1. hexagonal BiZnCs [No. 194]: hybrid DFT (HSE06) computed energy band gap 0.0 eV
2. monoclinic copper(II) titanate (CuTiO3) [No. 9]: r2SCAN+U (remark: without LO-TO splitting) highest-frequency Γ mode without LO–TO splitting 773 1/cm